First-principles data

At the r2SCAN with HSE06 band edges level, the arsenic interstitial in ordered Ga0.25Al0.75P in P-43m, cubic (an ordered alloy, in the growth that favours it most, with chemical potentials relative to the elements of 0 eV for As) (remark: a lower state may be missing; an unsure finite-size correction; not checked against measurements) shows a ΔEf(q = +3) with the Fermi energy at the VBM of 2.40 eV. At the optB88-vdW//rev-vdW-DF2 level, the reaction Al(C2H5)3* → Al(C2H5)2* + C2H5* on Al/Ni-terminated NiAl(110) precovered with 3.0 Me-amd per nm² (1.64 nm² cell, Me-amd: N,N'-dimethylacetamidinate) (remark: the same calculation in rev-vdW-DF2 missed its lab check on clean surfaces' barriers; the barrier may be too high, as the path starts above the reactants' lowest state) shows an activation barrier relative to the adsorbed reactant of 1.91 eV and an apparent activation energy relative to the gas-phase reactant of 1.12 eV. According to r2SCAN, silver at a substitutional site in Hf in P6_3/mmc, hexagonal has an atomic magnetic moment of silver of 0 μ_B, a relaxation volume ΔV_rel of -5.5 Å^3 and a closest Ag-Hf contact of 3.11 Å. According to RPBE//r2SCAN+rVV10, the ligand transfer F* + AlCl(CH3)2 → CH3* + AlFCl(CH3), which hands CH3 to a top Al atom (originally bonded to 2 O and 2 F) on fluorinated (0001)-oriented alpha-phase Al2O3, fluorine areal density 10.2×10¹⁴ cm⁻² (1.37 nm² cell) (remark: not checked against measurements; the starting site has a lower form) has a lowest bound-state energy found, referenced to the separated reactants of -1.18 eV and a reaction energy from the deepest bound state found to the separated products of 0.95 eV. At the r2SCAN on HSE06 geometries level, a complex of a lutetium atom occupying a hafnium lattice site and the copper interstitial in monoclinic HfO2 (charge +1, spin 1/2, about C1 symmetry, nucleus: Lu with 7 O at 2.14 to 2.32 Å, part of the defect, 2.99 Å from the atom with the most spin) shows an atomic spin population (Voronoi partitioning) of -0.001 electrons. At the optB86b-vdW on r2SCAN geometries level, cobalt diffusion via vacancies in RhSi in Pnma, orthorhombic (on Si's site, paired with a vacancy of Si, axes b < a < c) (remark: the same calculation in r2SCAN missed its lab check) shows an activation energy for diffusion with a frozen-in vacancy concentration of 0.38 eV. According to HSE06 on r2SCAN+rVV10 geometries, sulfur-substituted Zn0.67Mg0.33O in the layered hexagonal structure held planar, with 4.17% of anion sites occupied by S (stress-free, one quasi-random Zn32Mg16O46S2 cell) (remark: this method missed its lab check) has a computed band gap (counting any defect levels) of 2.90 eV. At the r2SCAN level, an O atom (bonded to 2 In and 1 Ga; 3.56 Å from the defect) at an O vacancy (charge +2; the missing O was bonded to 3 In and 1 Zn; nearest metals In at 2.5 Å, In at 2.6 Å, Zn at 2.7 Å, In at 2.9 Å and In at 3.4 Å) in non-crystalline In–Ga–Zn oxide with [In]:[Ga]:[Zn] = 3:1:1 (remark: such values missed their lab check; a learned potential made the glass) shows a ¹⁷O NMR quadrupolar coupling parameter C_Q of 6.21 MHz and a quadrupolar asymmetry of 0.30. According to r2SCAN+rVV10, a gain peak (mostly the symmetric Ge-H stretch of GeH2 bonded to two Ge) in the infrared difference spectrum (after less before, reacting groups only, field normal to the surface, 20 cm-1 line width) of the step Ge2H6(g) → Ge2H5* + H* (at the two atoms of one dimer (bare Si and bare Ge)) on Si(001)-2×1 with adsorbed H on all spectator sites (2.4 nm² cell) (remark: the product may have lower forms) has a vibrational frequency in the harmonic approximation of 2102 1/cm. At the rev-vdW-DF2 level, HCOOH on Ru(0001) + 1.3 chd/nm² precoverage (1.59 nm² cell, chd: 1,3-cyclohexadiene) (remark: this method missed its lab check on clean surfaces; the search may have missed a lower arrangement of the layer) shows a surface binding energy of the adsorbate, Eb (negative if bound) of -0.77 eV. According to PBEsol on HSE06 geometries, Cl on C's site next to vanadium (V, which isn't a vacancy) on Si's site in 4H-SiC in P63mc (4H polytype, charge -1, spin 3/2, on the hexagonal site of C and the hexagonal site of Si, about Cs symmetry, nucleus: Si with 4 C at 1.85 to 1.90 Å, 2.78 Å from the atom with the most spin, mean of 2 alike) has an atomic spin population (Voronoi partitioning) of 0.066 electrons. According to r2SCAN on r2SCAN+rVV10 geometries, an O atom (in CH3O3Zn; bonded to 2 O) of the adsorbed product of the step O-ZnMe* + O3 → O-Zn(OOOMe)* (earlier: ZnMe2 binds at O-H and loses Me as CH4) on (101) surface of α-cristobalite SiO2 with a single-silanol density of 4.9 nm⁻² (coverage 0.61 per nm²) (remark: the product may have lower forms; less sure, as electrons probably drifted into a level that the hole pulls down) has a Bader charge on O in the core-hole state, including the charge of the hole of 0.03 e and a Bader electrons gained by the adsorbate upon core-hole creation (overestimates the charge transfer) of 0.16. At the RPBE ΔSCF on r2SCAN+rVV10 geometries level, an O atom (bonded to C, and to 3 Ta of the surface; one of 4 alike) of intact adsorbed Mo(CO)6 on clean Ta(110) (coverage 0.81 per nm²) (remark: its lab check passed, but had no case like this) shows an EB(O 1s) (EF = 0, calibrated to one experimental line) of 532.21 eV. According to LAK on r2SCAN geometries, an O atom (bonded to 3 Ga at 1.86 to 2.07 Å) in non-crystalline In–Ga–Zn oxide with [In]:[Ga]:[Zn] = 1:4:1 (defect-free, quenched sample 5) (remark: such values missed their lab check; a learned potential made the glass) has a ¹⁷O NMR quadrupolar coupling parameter C_Q of 4.92 MHz. According to rev-vdW-DF2//r2SCAN+rVV10, the ligand transfer F* + HI → I* + HF, which hands I to a top Sc atom (originally bonded to 5 F) on ScF3(100) at its fivefold site (1.62 nm² cell) (remark: r2SCAN+rVV10 missed its lab check on barriers; a barrierless path may exist; a higher saddle may lie on the way; the saddle covers only a later part of the step; the saddle covers only part of the step; the saddle may be that of another motion) has a backward barrier from the adsorbed product state of 0.10 eV. At the ωB97X-D3(BJ) level, the transition state of the gas-phase ligand exchange Ta(N(CH3)2)5 + AlH(CH3)2 → TaH(N(CH3)2)4 + Al(N(CH3)2)(CH3)2 (singlet path, step 2 of 2) shows an imag. freq. (abs. value) of 109 1/cm, a r(Ta–Al) for the extra bond linking the two reactants of 2.87 Å, a Ta-Al Mayer bond order (extra bond between the reactants) of 0.16, a r(N–Al) for the extra bond linking the two reactants of 2.40 Å, a N-Al Mayer bond order (extra bond between the reactants) of 0.26 and a Hirshfeld charge of the first reactant fragment of 0.20 e. At the rev-vdW-DF2 level, H_i in the subsurface of the TiN(100) face (the most weakly bound atom of an adsorbed layer of 9.8 H atoms/nm² (7 per cell), with the others left on the surface, most stable site 2.15 to 4.3 Å deep) (remark: this method missed its lab check on pure metals; reference state: metastable, as a structure with two adatoms bonded lies lower) shows an energy referenced to hydrogen adsorbed on the surface of 1.91 eV. At the LAK on r2SCAN geometries level, a Zn atom (bonded to 4 O; 3.97 Å from the defect) at interstitial H (charge +1; as a hydroxyl; nearest metals Zn at 2.3 Å, Ga at 2.5 Å, Ga at 2.6 Å, Zn at 2.7 Å and Ga at 3.1 Å) in amorphous In-Ga-Zn oxide (In:Ga:Zn = 1:3:6) (remark: such values missed their lab check; a learned potential made the glass) shows a C_Q(⁶⁷Zn) of 23.1 MHz. At the DD-PBE0 on r2SCAN geometries level, an interstitial La atom in Si-rich hydrogenated amorphous silicon nitride (a-SiN:H) containing 13 at.% H (Fermi level at mid-gap) (remark: not checked against measurements; the glass is a bond-switching model) shows a stable charge state q of 1 e. According to PBEsol on HSE06 geometries, Mg on Al's site next to Zr on Al's site in wurtzite AlN in P63mc (charge +1, spin 1/2, about Cs symmetry, nucleus: Al with 4 N at 1.87 to 1.91 Å, 1.91 Å from the atom with the most spin) has a quadrupole coupling constant CQ(²⁷Al) of 4.35 MHz and an atomic spin population (Voronoi partitioning) of 0.000 electrons. According to r2SCAN with a full core hole, an O atom (neighbours Ga at 1.84 Å (which has 4 O), Ga at 1.93 Å (6 O), Ga at 1.93 Å (5 O); 3.26 Å from the defect) at an O vacancy (charge 0; the missing O was bonded to 1 In and 3 Ga; nearest metals Ga at 1.3 Å, In at 2.2 Å, Ga at 2.4 Å, Ga at 3.0 Å and In at 3.5 Å) in a-InGaO (In:Ga = 1:5) (1 eV broadening, energy scale calibrated to ZnO's measured peak) (remark: not checked against measurements; a learned potential made the glass) has an O K-edge σ_abs at peak 1 of 3 of 1.00 Mb, an O K-edge XAS intensity at the top of peak 2 of 3 (as a cross section) of 1.10 Mb and an O K-edge XANES intensity at the top of peak 3 of 3 (as a cross section) of 0.64 Mb. According to r2SCAN, the phosphorus interstitial in cubic In2O3 (charge +5) has a shortest P–O interatomic distance of 1.53 Å, a P–O distance to the 2nd nearest O atom of 1.54 Å and a phosphorus–oxygen separation for the 3rd to 4th closest neighbouring oxygen atoms of 1.55 Å. According to HISS, an interstitial O2 molecule in amorphous Ga-Zn oxide (Ga:Zn = 1:1) (mean over sites beside voids) (remark: a learned potential made the glass; not checked against measurements, and a related check on crystals missed) has a (0/−2) thermodynamic transition level below the conduction band edge of 1.36 eV, a (0/−1) thermodynamic transition level below the conduction band edge of 1.40 eV and a (−1/−2) thermodynamic transition level below the conduction band edge of 1.33 eV. According to LC-ωPBE-D3(BJ)/SMD//B3LYP-D4, neutral hydrolysis of the Zr–N bond of ZrF3-NHZr(OH)3 (a model cluster for the oxidized zirconium nitride surface) in water (3 further explicit waters, in pure water, hydrolysis) (remark: this method missed its lab check; the metal has fewer neighbors than in many solids, so may react far more easily than its film; the metal may hold too few waters; ωB97M-V's barriers on metals are below measured ones; forms with a further bridge, which can be much lower, were left out) has a maximum Gibbs energy rise from the reactants or any minimum to a later transition state at 25 °C of 61.1 kJ mol⁻¹ and a log10 of the reaction rate per bond in 1/s from the Eyring equation for pure water at 25 °C of 2.1. According to r2SCAN, a Ga atom (with a share of the trapped electrons; neighbours O at 1.90, 1.96 and 2.01 Å; nearest metal Ga at 2.62 Å; 1.43 Å from the defect) at an O vacancy with one H 2.9 Å away (charge -1; as H on metal; the missing O was bonded to 1 In and 2 Ga; the metals nearest to the vacant site are Ga at 1.4 Å, Ga at 1.6 Å, In at 2.2 Å, Ga at 2.8 Å and Ga at 3.5 Å) in non-crystalline In–Ga–Zn oxide with [In]:[Ga]:[Zn] = 2:3:1 (remark: not checked against measurements; a learned potential made the glass; metals trap two of the electrons, and in HSE06 such forms are almost never as stable as charge +1; without the cell's charged background, about 0.2 eV higher per unit of positive charge; with the core hole its sign may differ) has an initial-state Ga 1s core-level shift (CLS) from the mean Ga binding energy in the defect-free film of 0.31 eV and a defect-induced initial-state shift in the Ga 1s binding energy of the same atom of 0.06 eV. At the optB88-vdW//rev-vdW-DF2 level, atomic H adsorbed on Al-terminated RuAl(100) precovered with 2.5 acac per nm² (1.61 nm² cell, acac: acetylacetonate) (remark: the same calculation in rev-vdW-DF2 missed its lab check on clean surfaces; the clean surface's cell may differ in width) shows an adsorption energy relative to that on the clean surface (positive = destabilized) of -0.08 eV. At the ωB97X-D3(BJ) level, the gas-phase oxidative addition Ru(cod)(CO)2 + SiH2Cl2 → Ru(SiH2Cl)(cod)Cl(CO)2 (cod: 1,5-cyclooctadiene) shows a ΔS of reaction at 1 bar and 298 K of -185.6 J/(mol K) and a ΔZPE of reaction of 7.9 kJ mol⁻¹. According to r2SCAN, decohesion between adjacent (11-21) planes in Si3N4 in P6_3/m, hexagonal (β-Si3N4-type structure, cut between atomic planes 0.52 Å apart, with Si outermost on both sides) has a decohesion energy without relaxation at a separation of 1.05 Å beyond the equilibrium interplanar spacing of 5.806 J/m², a decohesion energy without relaxation at a separation of 1.4 Å beyond the equilibrium interplanar spacing of 7.323 J/m², a decohesion energy without relaxation at a separation of 1.9 Å beyond the equilibrium interplanar spacing of 8.118 J/m², a decohesion energy without relaxation at a separation of 2.6 Å beyond the equilibrium interplanar spacing of 8.461 J/m², a decohesion energy without relaxation at a separation of 3.6 Å beyond the equilibrium interplanar spacing of 8.562 J/m² and an unrelaxed W_sep at large separation of 8.518 J/m². At the r2SCAN on HSE06 geometries level, W on Hf's site next to a vacancy of Zr in HfZrO4 in Pc (polar orthorhombic phase, Hf and Zr in alternate (001) planes, charge -3, spin 1/2, about C1 symmetry, nucleus: O with 1 W at 1.77 Å and 1 Zr at 2.20 Å, 1.77 Å from the atom with the most spin) (remark: in a test radical the isotropic part was over 25% off the all-electron value) shows an isotropic hyperfine interaction with the oxygen-17 nucleus of 2.27 MHz and an axial component of the ¹⁷O hyperfine tensor, (A∥ − A_iso)/2 of -3.06 MHz. According to RPBE, a single Rh atom adsorbed at a close-packed step of Ni(100) has a distance to the closest Ni atom at the foot of the step of 2.47 Å, a QTAIM charge at the foot of the step of -0.19 e and an absolute value of the Hirshfeld magnetic moment at the step's foot of 1.09 μ_B. According to r2SCAN, heavily doped GaSb (F-43m) with 1.56% substitution of Ga by Be ([Be] = 2.7×10²⁰ cm⁻³) (periodic array of neutral dopants, at the undoped r2SCAN+rVV10 lattice, no spin-orbit coupling) (remark: not checked against measurements) has a no. of itinerant holes per dopant atom of 1. At the ωB97X-D3(BJ) level, the prereaction complex for the insertion BCl3(g) + SiHCl(g) → BCl2SiHCl2(g) (singlet) shows an entropy relative to the separated reactants at 298 K and 1 bar of -155.5 J/(mol K), a r(B–H) for the extra bond linking the two reactants of 1.30 Å, a B-H Mayer bond order (extra bond between the reactants) of 0.53 and a Hirshfeld charge of the first reactant fragment of -0.11 e.